Simulation summary

compound  symmetry  system  functional  remark  result
gas-phase dissociation Pd(acac) → Pd + acac  -  acac: acetylacetonato  B2GP-PLYP-D3(BJ)//ωB97X-D3(BJ)  not checked against measurements  bond dissociation energy at 0 K 2.63 eV
Co dissolved interstitially in amorphous silicon nitride SiN:H with 20% H  -  midgap Fermi level  DD-PBE0 on r2SCAN geometries  not checked against measurements; the glass is a bond-switching model; no lower charge was tried  most stable charge state 1 e
monoclinic HfO2  -  defect pair of a vacancy on the hafnium sublattice and a silicon-on-hafnium substitution, charge -4, C1 symmetry, local vibrational mode: the 2nd highest of 3, mainly a stretch of O-Si  DFT-r2SCAN  -  share of the mode's kinetic energy (on an O 1.58 Å from the defect's Si, the higher in share of 2 such) 0.53; share of the mode's kinetic energy (on an O 1.58 Å from the defect's Si, the lower in share of 2 such) 0.28; share of the mode's kinetic energy (on the defect's Si) 0.17
Mo(110) slab with a p(2×1) array of O adatoms in threefold-coordinated hollows (½ monolayer)  -  Cl atom (in Cl4Mo; bonded to Mo, and to Mo of the surface) of reacted MoCl5 (split into Cl4Mo (on Mo and O) and Cl (on Mo)), adsorbate coverage of 0.89 per nm²  RPBE ΔSCF on r2SCAN+rVV10 geometries  its lab check passed, but had no case like this; other products may be lower  core-level Cl 2p3/2 binding energy (from the Fermi level, calibrated to one measured line) 198.70 eV
β-Si3N4(0001) with surface densities of 6.0 nm⁻² for NH2 and 6.0 nm⁻² for NH  -  band of the antisymmetric Si-N stretch of NH bonded to two Si (mixed with the bend of NH bonded to two Si; one mode per cell) at the reacting site after the step N-H* + Hf(NMe2)4 → N-Hf(NMe2)3* + HNMe2, A_cell = 1.5 nm²  rev-vdW-DF2  the product may have lower forms  mean length of the stretching bonds 1.716 Å
a-In-Zn-O (cation ratio In:Zn = 1:1)  -  In atom (bonded to 6 O; 3.75 Å from the defect) at interstitial H (charge +1; as a hydroxyl; nearest metals In at 2.3 Å, Zn at 2.5 Å, In at 2.6 Å, In at 2.6 Å and In at 2.9 Å)  DFT-r2SCAN  not checked against measurements; a learned potential made the glass; without the cell's charged background, about 0.2 eV higher per unit of positive charge; with the core hole its sign may differ  initial-state In 1s binding-energy shift (relative to its element's mean in the defect-free film) -0.48 eV; initial-state In 1s binding-energy shift (relative to the same atom without the defect) 0.01 eV
CH2CCCHCHCH* + O* -> CH2CCCHCHC* + OH* on Rh (211)  -  -  harmonic transition-state theory on RPBE//rev-vdW-DF2  -  log10 of the forward rate constant in s⁻¹ (200 °C, per site at unit coverages) -0.6; log10 of the forward rate constant in s⁻¹ (300 °C, per site at unit coverages) 1.8; log10 of the forward rate constant in s⁻¹ (400 °C, per site at unit coverages) 3.4; log10 of the backward rate constant in s⁻¹ (300 °C, per site at unit coverages) -2.0
a-InGaZnO4 (cooling rate 270 K/ps)  -  O atom (bonded to 2 In, 1 Ga and 1 Zn at 1.82 to 2.25 Å), pristine, quenched model 8  r2SCAN with semicore states  such values missed their lab check; a learned potential made the glass  quadrupole coupling C_Q of ¹⁷O -3.59 MHz
a-In–Ga–Zn–O with cation ratio In:Ga:Zn = 1:3:6  -  Ga atom (bonded to 4 O; 2.82 Å from the defect) at interstitial H (charge -1; as a hydroxyl; nearest metals Zn at 2.5 Å, Zn at 2.6 Å, Zn at 2.7 Å, Ga at 2.8 Å and Ga at 2.8 Å)  DFT-r2SCAN  not checked against measurements; a learned potential made the glass; metals trap two of the electrons, and in HSE06 such forms are almost never as stable as charge +1; without the cell's charged background, about 0.2 eV higher per unit of positive charge; with the core hole its sign may differ  initial-state Ga 1s binding-energy shift (relative to its element's mean in the defect-free film) 0.33 eV; initial-state Ga 1s binding-energy shift (relative to the same atom without the defect) 0.06 eV
isolated neutral Ag–Ta atom pair  -  most stable electronic state found, E = 0 for the dissociated atoms  scalar-relativistic r2SCAN  not checked against measurements  interaction energy (0.4 Å apart) 7708.4 eV; interaction energy (0.45 Å apart) 5326.3 eV; interaction energy (0.5 Å apart) 3755.4 eV; interaction energy (0.6 Å apart) 2016.8 eV; interaction energy (0.7 Å apart) 1150.7 eV; interaction energy (0.8 Å apart) 670.0 eV
loss of one I atom from adsorbed Al(CH2CHCH2)I to the Al/Co-terminated CoAl(110) surface, leaving Al(CH2CHCH2)* and I*  -  -  harmonic transition-state theory on optB88-vdW//rev-vdW-DF2  the same calculation in rev-vdW-DF2 missed its lab check on barriers  log10 of the forward rate constant in s⁻¹ (200 °C) 11.2; log10 of the forward rate constant in s⁻¹ (300 °C) 11.4; log10 of the forward rate constant in s⁻¹ (400 °C) 11.5; log10 of the backward rate constant in s⁻¹ (300 °C, per site at unit coverages) 8.4
gallium dangling bond back-bonded to three nitrogen atoms near the interface of SiO2 on polar Al0.25Ga0.75N faces  -  in Al0.25Ga0.75N, 0.6 Å from the metal-polar Al0.25Ga0.75N(0001)/SiO2 interface (no. 1)  DFT-r2SCAN  one site in one model; shallow levels aren't counted  stable charge with the Fermi level at the VBM of Al0.25Ga0.75N 1 e; stable charge with the Fermi level at the CBM of Al0.25Ga0.75N 0.00 e
amorphous Al2O3 with 7.2×10¹⁴ OH/cm²  -  Mo(CO)6 adsorbed on a full inhibitor layer of benzenethiol (bound by PhSH + OH* → C6H5S* + H2O; 2.7 per nm²), less one molecule per cell,, slab cell with a surface area of 1.11 nm²  r2SCAN+rVV10  a better pose may have been missed; one patch of a glass that a learned potential made; the slab has a lower form  shortest distance from the molecule's O to the surface's Al 2.27 Å; height of the precursor's Mo above the undisturbed layer's top heavy atom 1.3 Å; net Bader charge of the adsorbed molecule -0.05 e
Pca2₁ ZrO2 with 6.25% In on cation sites, compensated by vacancies on 1.56% of O sites  -  single-domain (001) epitaxial film at -2% in-plane biaxial strain, single Zr30In2O63 SQS, 1 ∥ long axis, 3 ∥ polarization defined relative to the fluorite phase  DFT-PBEsol  not checked against measurements  elastic constant C44 79 GPa; elastic constant C55 85 GPa; elastic constant C66 122 GPa
heavily bromine-doped ZnO (P63mc, 6.25% of the oxygen replaced, 2.6×10²¹ dopant atoms/cm³)  -  regularly spaced neutral dopants, constrained to the pristine r2SCAN cell, no SO coupling  DFT-r2SCAN  not checked against measurements  Fermi level above the conduction band edge (undoped host with as many electrons in jellium) 1.785 eV
removal of one iodine atom from an isolated BOI molecule to leave BO  -  -  r2SCAN-D4//ωB97X-D3(BJ)  not checked against measurements  bond dissociation energy at 0 K 3.54 eV
low-cristobalite SiO2(101) (NH2 coverage: 4.9 nm⁻²)  -  band of the free N-H stretch of weakly hydrogen-bonded NH2 bonded to Hf and Si (one mode per cell) at the reacting site after the step N-H* + Hf(NEtMe)4 → N-Hf(NEtMe)3* + HNEtMe, A_cell = 1.6 nm²  r2SCAN+rVV10  not checked against measurements; one of several forms of this termination; the product may have lower forms  infrared intensity (per cell, field normal to the surface) 22 km/mol
isolated neutral Cl–Se atom pair  -  μ < 0 if Se is δ−, lowest-energy electronic solution found  scalar-relativistic r2SCAN  -  dipole moment (1.8 Å apart) -0.45 D; dipole moment (2 Å apart) 0.18 D
clean tungsten (110) surface  -  (cyclopentadienyl)tris(dimethylamido)hafnium adsorbed on a full inhibitor layer of ethanethiol (bound by EtSH → C2H5S* + ½ H2; 6.1 per nm²), less one molecule per cell,, slab cell with a surface area of 1.48 nm²  r2SCAN+rVV10  not checked against measurements  molecular adsorption energy (negative if bound) -0.61 eV
amorphous hydrogenated silicon carbide (a-SiC:H) containing 42 at.% hydrogen (Si40C44H60 model)  -  reaction Si-C + H2 → Si-H + H-C of one molecule with one Si-C bond, at one 2.1 Å bond picked for a low product, with the attacked Si bonded to 4 C, and the leaving C to 4 Si at angles of 98°, 109° and 128° to the bond, with the molecule beside it, before it reacts  r2SCAN+rVV10  the glass is a bond-switching model  distance from the attacked Si to the leaving C 2.09 Å; distance from the attacked Si to the molecule's attacking H 3.06 Å; distance from the molecule's attacking H to the transferred H 0.74 Å; distance from the leaving C to the transferred H 3.82 Å
dissociative ionization of gaseous IrF4 into IrF3 + F⁺ + 2 e⁻ by electron impact  -  -  B2GP-PLYP-D3(BJ)//ωB97X-D3(BJ)  not checked against measurements  thermochemical threshold energy at 0 K 21.17 eV
the reaction Ta(NH2)Br3* + H* → Ta(NH2)Br2* + HBr* on N-terminated ε-TaN(10-11)  -  -  r2SCAN+rVV10//rev-vdW-DF2  this method puts whole depositions too far uphill  reaction energy (each species adsorbed separately) 2.24 eV
gaseous Ga(NMe2)2  -  name: bis(dimethylamido)gallium  ωB97M-V//ωB97X-D3(BJ)  -  change in the cation's energy on relaxing from the neutral's geometry -1.14 eV; change in the anion's energy on relaxing from the neutral's geometry -0.48 eV
surface reaction AlBrCl2* → AlBrCl* + Cl* on the Al-terminated γ-TiAl(110) surface  -  -  harmonic transition-state theory on rev-vdW-DF2  this method missed its lab check on barriers  log10 of the forward rate constant in s⁻¹ (200 °C) 10.8; log10 of the forward rate constant in s⁻¹ (300 °C) 11.1; log10 of the forward rate constant in s⁻¹ (400 °C) 11.4; log10 of the backward rate constant in s⁻¹ (300 °C, per site at unit coverages) 11.7; log10 of the reaction probability per collision from the gas (300 °C) 0.0
Ti(OMe)4 adsorbed on bare Ir(111)  -  adsorbed as the whole molecule, 0.98 per square nanometre  rev-vdW-DF2  -  shortest bond from adsorbate Ti to surface Ir 2.45 Å
dissociative ionization of gaseous C6F14 into CF3CF2CF2CF2CF2CF2 + F⁺ + 2 e⁻ by electron impact  -  parent molecule: perfluorohexane  r2SCAN-D4//ωB97X-D3(BJ)  -  thermochemical threshold energy at 0 K 22.66 eV
H interstitial in amorphous In-Ga-O (In:Ga = 3:1)  -  180-atom supercell, sample 7  HSE06 (relaxed in HSE06)  a learned potential made the glass; the activation energy is too high, to judge by measurements  long-range migration barrier from the deepest site (charge +1) 1.28 eV
amorphous MoO3 slab with a surface OH density of 4.1 per nm², modeling the native oxide on molybdenum  -  reaction O-[C6H11]* + HfCl4 → O-HfCl3* + [C6H11]Cl at a full inhibitor layer of 3-hexyne (bound by hexyne + H* → C6H11*; 2.7 per nm²), less one molecule per cell,, slab cell with a surface area of 1.46 nm²  optB88-vdW//r2SCAN+rVV10  not checked against measurements; a structure isn't fully relaxed; from a constrained structure, not a true saddle; one patch of a glass that a learned potential made  transition-state energy (relative to the separated reactants) 0.76 eV; activation barrier (from the adsorbed state) 1.88 eV
Al atom adsorbed on the mixed Al–Rh termination of CsCl-type RhAl(211)  -  unreconstructed  RPBE  the same calculation in r2SCAN missed its lab check on pure metals' adatoms; this ideal face wouldn't be stable in equilibrium  migration barrier (along [01-1]) 1.20 eV; activation energy of diffusion, formation plus migration (along [01-1], stoichiometric crystal at 300 °C) 1.39 eV; migration barrier (across [01-1]) 1.27 eV; activation energy of diffusion, formation plus migration (across [01-1], stoichiometric crystal at 300 °C) 1.47 eV
a-In–Ga–Zn–O with cation ratio In:Ga:Zn = 3:1:2  -  O atom (neighbours Zn at 1.97 Å (which has 3 O), Zn at 2.00 Å (4 O), Zn at 2.09 Å (4 O), In at 2.10 Å (5 O); 2.43 Å from the defect) at an O vacancy (charge 0; the missing O was bonded to 2 In and 2 Zn; nearest metals Zn at 1.7 Å, In at 2.0 Å, Zn at 2.3 Å, In at 2.5 Å and In at 3.2 Å)  LAK ΔSCF on r2SCAN geometries  not checked against measurements; a learned potential made the glass; it may ionize in a larger cell  core-level O 1s binding-energy shift (relative to its element's mean in the defect-free film) 0.24 eV
WSi2  I4/mmm  C11b structure, [001] tension at a constant hydrostatic pressure of 8 GPa, other stress components relaxed, stress and strain relative to the hydrostatic state  DFT-r2SCAN  -  transverse strain (along [100], at 1% tensile strain) -0.2 %; transverse strain (along [100], at 2.5% tensile strain) -0.5 %; transverse strain (along [100], at 5% tensile strain) -0.9 %; transverse strain (along [100], at 7.5% tensile strain) -1.4 %
H/Ge(111) at a coverage of one H on every top-layer Ge atom  -  etch step (*Ge)SiHF2 + HF(g) → *GeH + SiHF3(g) (HF breaking the last Si-Ge back bond), 1.25 nm² slab model  HSE06-D3(BJ)//r2SCAN+rVV10  r2SCAN+rVV10 missed its lab check on barriers  activation barrier (from the adsorbed state) 1.48 eV; transition-state energy (relative to the separated reactants) 1.25 eV; reverse barrier (from the adsorbed products) 2.50 eV